DFT-r2SCAN run on HfCr2TiN2 (space group Pm) (remark: doubtful) finished: density = 8.413 g/cm³, mean distance to the nearest neighbour = 2.030 Å, lattice constant a = 4.728 Å, lattice constant b = 2.970 Å, lattice constant c = 5.039 Å, β of the conventional cell = 91.41 °
DFT-PBEsol run on Pt16BiP (space group C2/m) finished: density = 19.88 g/cm³, mean distance to the nearest neighbour = 2.611 Å, lattice constant a = 8.959 Å, lattice constant b = 9.640 Å, lattice constant c = 6.994 Å, β of the conventional cell = 111.6 °
DFT-r2SCAN run on HfSi5CGe5 (space group P3m1) finished: density = 4.709 g/cm³, mean distance to the nearest neighbour = 2.295 Å, lattice constant a = 3.811 Å, lattice constant c = 19.46 Å, mean distance from the Hf site to its 4 nearest neighbours = 2.599 Å
DFT-r2SCAN run on Co3Pt2Al3 (space group R-3m) finished: density = 10.11 g/cm³, mean distance to the nearest neighbour = 2.483 Å, lattice constant a = 4.229 Å, lattice constant c = 20.61 Å, mean distance from the Al site to its 8 nearest neighbours = 2.588 Å
DFT-r2SCAN run on Ni2PdCuIn2 (space group P-6m2) finished: density = 9.604 g/cm³, mean distance to the nearest neighbour = 2.545 Å, lattice constant a = 4.388 Å, lattice constant c = 5.361 Å, mean distance from the Pd site to its 11 nearest neighbours = 2.756 Å
DFT-r2SCAN run on Hg3Cd3SSe5 (space group P3m1) finished: density = 6.580 g/cm³, mean distance to the nearest neighbour = 2.641 Å, lattice constant a = 4.331 Å, lattice constant c = 21.22 Å, mean distance from the Hg site to its 4 nearest neighbours = 2.649 Å
DFT-PBEsol run on ZrAu2 (space group Cmmm) finished: density = 14.91 g/cm³, mean distance to the nearest neighbour = 2.751 Å, lattice constant a = 4.677 Å, lattice constant b = 8.090 Å, lattice constant c = 2.856 Å, mean distance from the Zr site to its 14 nearest neighbours = 3.025 Å
r2SCAN+rVV10 run on Sn5Ge3O8 (space group P4mm), P4mm order with 17% unlike pairs finished: density = 6.146 g/cm³, mean distance to the nearest neighbour = 2.155 Å, lattice constant a = 3.713 Å, lattice constant c = 18.41 Å
r2SCAN+D3(BJ) run on C14H12N2S4 (space group P-1) finished: density = 1.605 g/cm³, mean distance to the nearest neighbour = 1.198 Å, lattice constant a = 4.379 Å, lattice constant b = 8.929 Å, lattice constant c = 9.289 Å, mean distance from the S site to its first shell of neighbours = 1.695 Å
DFT-r2SCAN run on PtCo2Cu2Al5 (space group C2/m) finished: density = 7.082 g/cm³, mean distance to the nearest neighbour = 2.435 Å, lattice constant a = 11.95 Å, lattice constant b = 4.000 Å, lattice constant c = 6.664 Å, β of the conventional cell = 122.2 °
DFT-r2SCAN run on Zr2Hf2S7Se (space group Cm) finished: density = 4.910 g/cm³, mean distance to the nearest neighbour = 2.557 Å, lattice constant a = 12.70 Å, lattice constant b = 7.453 Å, lattice constant c = 7.322 Å, β of the conventional cell = 124.7 °
DFT-r2SCAN run on In3BN3P (space group Cm) finished: density = 5.825 g/cm³, mean distance to the nearest neighbour = 1.929 Å, lattice constant a = 12.69 Å, lattice constant b = 3.526 Å, lattice constant c = 6.072 Å, β of the conventional cell = 116.1 °
r2SCAN+rVV10 run on Pb2BiNbO6 (space group R3) finished: density = 8.596 g/cm³, mean distance to the nearest neighbour = 2.123 Å, lattice constant a = 5.940 Å, lattice constant c = 15.41 Å, mean distance from the Pb site to its 3 nearest neighbours = 2.418 Å
DFT-HSE06 run on RbBe4As3 (space group P4/mmm) finished: density = 4.005 g/cm³, mean distance to the nearest neighbour = 2.430 Å, lattice constant a = 3.770 Å, lattice constant c = 10.10 Å, mean distance from the Rb site to its 20 nearest neighbours = 3.800 Å
HSE06+D3 run on Si2S3Se (space group P-1), P-1 order with 50% unlike pairs finished: density = 2.354 g/cm³, mean distance to the nearest neighbour = 2.150 Å, lattice constant a = 6.502 Å, lattice constant b = 6.540 Å, lattice constant c = 7.948 Å
DFT-r2SCAN run on CsCl-type RhTi finished: density = 8.448 g/cm³, mean distance to the nearest neighbour = 2.680 Å, lattice constant a = 3.095 Å, mean distance from the Ti site to its 8 nearest neighbours = 2.680 Å [measured: a = 3.126 Å (CsCl type, 1273 K, X-ray diffraction); RhTi (phase not stated): density = 8.31 g/cm³]
DFT-r2SCAN run on MoTiGaC (space group P-3m1) finished: density = 7.001 g/cm³, mean distance to the nearest neighbour = 2.271 Å, lattice constant a = 3.062 Å, lattice constant c = 13.18 Å, mean distance from the Ti site to its 3 nearest neighbours = 2.107 Å
DFT-r2SCAN run on cubic NbN, under 1.5 GPa pressure finished: density = 8.314 g/cm³, mean distance to the nearest neighbour = 2.202 Å, shortest distance from Nb to another atom = 2.202 Å [measured: NbN (rock-salt (B1), Fm-3m) at ambient pressure: density = 8.48 g/cm³ (theoretical density from lattice constant)]
DFT-PBEsol run on NiGaF6 (space group R-3), spins antiparallel between neighbouring (10-11) planes finished: density = 4.511 g/cm³, mean distance to the nearest neighbour = 1.846 Å
DFT-PBEsol run on RhCoNi2Cu2 (space group Cm) finished: density = 9.913 g/cm³, mean distance to the nearest neighbour = 2.474 Å, lattice constant a = 9.248 Å, lattice constant b = 2.540 Å, lattice constant c = 6.011 Å, β of the conventional cell = 105.4 °
DFT-r2SCAN run on Sc5PdZn4 (space group P4/mmm) finished: density = 5.367 g/cm³, mean distance to the nearest neighbour = 2.870 Å, lattice constant a = 3.329 Å, lattice constant c = 16.55 Å, mean distance from the Zn site to its 12 nearest neighbours = 3.029 Å
HSE06+D3 run on Xe (space group Fm-3m) finished: density = 3.032 g/cm³, mean distance to the nearest neighbour = 4.667 Å, lattice constant a = 6.601 Å, mean distance from the Xe site to its 12 nearest neighbours = 4.667 Å [measured: a = 6.24 Å (fcc); Xe (solid, Fm-3m): density = 3560 kg/m³ (solid)]
HSE06+D3 run on As2TeSeBr2 (space group Pm) finished: density = 5.005 g/cm³, mean distance to the nearest neighbour = 2.653 Å, lattice constant a = 6.595 Å, lattice constant b = 3.853 Å, lattice constant c = 6.741 Å, β of the conventional cell = 91.21 °
DFT-r2SCAN run on In3BSb4 (space group P4/mmm) finished: density = 6.648 g/cm³, mean distance to the nearest neighbour = 2.694 Å, lattice constant a = 4.216 Å, lattice constant c = 11.83 Å, mean distance from the B site to its 6 nearest neighbours = 2.743 Å
DFT-r2SCAN run on Ta3NbRu2 (space group P1) finished: density = 14.05 g/cm³, mean distance to the nearest neighbour = 2.732 Å
DFT-PBEsol run on Cr2P (space group Pnma) finished: density = 6.516 g/cm³, mean distance to the nearest neighbour = 2.278 Å, lattice constant a = 5.651 Å, lattice constant b = 3.575 Å, lattice constant c = 6.809 Å, mean distance from the Cr site to its first shell of neighbours = 2.596 Å
DFT-r2SCAN run on Ta8Ge (space group I4/mmm) finished: density = 15.84 g/cm³, mean distance to the nearest neighbour = 2.823 Å, lattice constant a = 9.636 Å, lattice constant c = 3.434 Å, mean distance from the Ge site to its 14 nearest neighbours = 3.009 Å
DFT-PBEsol run on Sr3PbCu2O6 (space group P-1), P-1 ordered phase, 44% dissimilar pairs finished: density = 6.688 g/cm³, mean distance to the nearest neighbour = 2.120 Å, lattice constant a = 6.799 Å, lattice constant b = 7.003 Å, lattice constant c = 7.839 Å
DFT-r2SCAN run on Sn4SiC3 (space group R3m) finished: density = 6.185 g/cm³, mean distance to the nearest neighbour = 2.114 Å, lattice constant a = 3.113 Å, lattice constant c = 51.72 Å, mean distance from the Sn site to its first shell of neighbours = 2.572 Å
DFT-PBEsol run on ZnSnS (space group P2_1/m) finished: density = 5.540 g/cm³, mean distance to the nearest neighbour = 2.457 Å, lattice constant a = 5.843 Å, lattice constant b = 4.057 Å, lattice constant c = 6.194 Å, β of the conventional cell = 118.0 °
DFT-PBEsol run on Nb5WCr4 (space group P4/mmm) finished: density = 9.595 g/cm³, mean distance to the nearest neighbour = 2.669 Å, lattice constant a = 3.094 Å, lattice constant c = 15.48 Å, mean distance from the Cr site to its 8 nearest neighbours = 2.665 Å
DFT-r2SCAN run on ZrNb3Fe (space group R3m) finished: density = 8.338 g/cm³, mean distance to the nearest neighbour = 2.697 Å, lattice constant a = 4.611 Å, lattice constant c = 13.81 Å, mean distance from the Fe site to its 8 nearest neighbours = 2.763 Å